Within transition-state theory with Eckart tunneling on ωB97M-V//ωB97X-D3(BJ), the gas-phase protolysis Mo(CH2CHCH2)Cp(CO)2 + H2O2 → Mo(OOH)Cp(CO)2 + CH3CHCH2 (remark: this method missed its lab check on rates; part of the path wasn't followed, so the barrier may be higher) is found to have a log₁₀ of the rate coefficient in cm³ molecule⁻¹ s⁻¹ at 100 °C in the high-pressure limit of -27.1, a log₁₀ of the rate coefficient in cm³ molecule⁻¹ s⁻¹ at 200 °C in the high-pressure limit of -24.4, a log₁₀ of the rate coefficient in cm³ molecule⁻¹ s⁻¹ at 300 °C in the high-pressure limit of -22.6 and a log₁₀ of the rate coefficient in cm³ molecule⁻¹ s⁻¹ at 400 °C in the high-pressure limit of -21.3.